First-principles data

Calculations on a Br1 Cl3 Cs2 Sn1(100) slab (space group #107) (5.5 Å thick) with r²SCAN yield a calculated direct band gap of 3.321 eV.
Calculations on Pb6S5 (space group C2/m) with GGA-PBEsol yield a ΔH_f of -0.4 eV/atom.
With r²SCAN, we obtain for F6 Ga1 Ti1 (space group #148) a largest on-site spin moment of 0.791 Bohr magnetons.
Calculations on a Mg1 Se4 V2(010) slab (space group #12) (5.1 Å thick) with PET-OMat-S (machine-learned potential) yield a γ_surf of 0.4 J/m^2.